Computed values

* bare (0001)-oriented α-Al₂O₃ substrate, ordered monolayer of the sulfonic acid C12H26O3S (R-SO3H → RSO3* + H*, R = dodecyl, H* on a surface anion), Γ = 5.11 molecules nm⁻², 1/cell: r²SCAN+rVV10 on rev-vdW-DF2 geometries (remark: this kind of calculation missed its lab check; such changes were mostly too negative) ΔΦ (vacuum level shift, no band bending) -2.00 eV
* indium zinc oxide (amorphous, 1 In per 3 Zn), O atom (bonded to 1 In and 3 Zn; 2.97 Å from the defect) at an O vacancy (charge +2; the missing O was bonded to 2 In and 2 Zn; nearest metals Zn at 1.8 Å, Zn at 2.4 Å, In at 2.6 Å, Zn at 2.6 Å and In at 2.7 Å): HSE06 on r²SCAN geometries (remark: such values missed their lab check; a learned potential made the glass) ¹⁷O quadrupolar coupling constant C_Q -2.40 MHz
* single Ni adatom on suspended single-layer 1H-MoS₂ containing one S vacancy in its upper face, at 4% biaxial tension, as-landed position, atom supplied from below: r²SCAN+rVV10 Ni Bader charge 0.43 e, Hirshfeld spin population of Ni, N↑ − N↓ 0.00 μ_B, total spin moment M_tot 0 μ_B, shortest Ni–S distance d_min 2.12 angstrom, shortest Ni–Mo distance d_min 2.45 angstrom
* non-symmetric (9̄ 3 4)/(5̄ 1̄ 20) boundary between C11b WSi₂ crystallites misoriented by 60°: r²SCAN (remark: not checked against measurements) grain boundary energy 1.66 J m-2
* δ′-NbN [P63/mmc], r2SCAN structure: LAK + Boltzmann transport with a constant mean free path (remark: not checked against measurements) transverse Lorentz-force magnetoresistance Δρ/ρ (mean over three axes, B × MFP = 100 T nm) 0.34 %, transverse Lorentz-force magnetoresistance Δρ/ρ (mean over three axes, B × MFP = 1000 T nm) 23 %, orbital magnetoresistance with field parallel to current (average of three axes, B times mean free path = 100 T nm) 0.014 %, orbital magnetoresistance with field parallel to current (average of three axes, B times mean free path = 1000 T nm) 0.60 %
* isolated Ir adatom on O-covered Mo(110) (0.5 ML O in threefold hollows, 2×1 structure): r²SCAN+rVV10 nearest-neighbor Mo distance at the saddle point of the minimum-barrier hop 2.28 angstrom, Δz from the clean surface's topmost atom, at the saddle point of the hop with the lowest activation energy 0.78 angstrom, q_Bader(TS), lowest-barrier hop -0.52 e, adatom spin moment magnitude (Hirshfeld) at the lowest-barrier hopping saddle point 0.00 μ_B
* β-Si₃N₄(0001) with NH₂ and NH coverages of 6.0 and 6.0 nm⁻², band of the bend of NH bonded to two Si (the higher in wavenumber of 2 such; one mode per cell) at the reacting site before the step N-H* + Hf(NMe2)4 → N-Hf(NMe2)3* + HNMe2, slab model with a cell area of 1.5 nm²: rev-vdW-DF2 (remark: not checked against measurements) per-cell infrared absorption intensity for light polarized normal to the surface 13 km/mol
* the reaction CH2CN* → CH2* + CN* on Si-terminated TaSi2(10-12): optB88-vdW//rev-vdW-DF2 (remark: the same calculation in rev-vdW-DF2 missed its lab check; the surface itself rearranges) transition-state energy relative to the adsorbed reactant 0.39 eV
* gas-phase reaction PH2(NH2) → PH + NH3: r²SCAN-D4//PBE0-D3(BJ) (remark: not checked against measurements; the products need a change of spin) single-step enthalpy barrier at 298 K 228.6 kJ/mol
* NiSi2 [Fm-3m], r2SCAN structure: HSE06 + Boltzmann transport with a constant mean free path (remark: not checked against measurements) transverse Lorentz-force magnetoresistance Δρ/ρ (mean over three axes, B × MFP = 100 T nm) 1.0 %, transverse Lorentz-force magnetoresistance Δρ/ρ (mean over three axes, B × MFP = 1000 T nm) 34 %, orbital magnetoresistance with field parallel to current (average of three axes, B times mean free path = 100 T nm) 0.65 %, orbital magnetoresistance with field parallel to current (average of three axes, B times mean free path = 1000 T nm) 12 %
* SiBr2I2 adsorbed on Si-terminated hexagonal MoSi2(10-11): detailed balance with unit sticking on optB88-vdW//rev-vdW-DF2 (remark: the same calculation in rev-vdW-DF2 missed its lab check on binding energies) log10 of the thermal desorption rate constant k_des in s⁻¹ at 200 °C 9.7, log10 of the thermal desorption rate constant k_des in s⁻¹ at 300 °C 11.0, log10 of the thermal desorption rate constant k_des in s⁻¹ at 400 °C 11.9
* Si(111) surface with each outermost Si atom capped by one Cl atom, surface Cl atom (bonded to Si; level with the surface's top heavy atom; one of 9 alike): PBEsol ΔSCF on r²SCAN+rVV10 geometries Cl 2p3/2 ionization potential (IP, relative to vacuum, aligned to one experimental line) 204.39 eV